Simulation summary

C2 Si1 W1 (R3m), neutral carbon vacancy (V_C) (4-fold site), 28-atom cell, from the pure elements | LAK (remark: doubtful: it includes the strain energy of another functional's geometry) | defect formation energy -0.13 eV
Ac4 Cl5 Co1 (C2/m), neutral chlorine vacancy (V_Cl) (6-fold site), 30-atom cell, from the pure elements | r2SCAN | defect formation energy 4.26 eV
Al1 Pt3 Si4 Y2 (P-4m2), neutral platinum vacancy (V_Pt) (4-fold site), 30-atom cell, from the pure elements | r2SCAN-L (remark: doubtful: it includes the strain energy of another functional's geometry) | defect formation energy 2.87 eV
Mg1 O4 Sn2 Zn1 (Pm), neutral zinc vacancy (V_Zn), 32-atom cell, from the pure elements | HSE06+D3(BJ) (remark: doubtful: it includes the strain energy of another functional's geometry) | defect formation energy 2.40 eV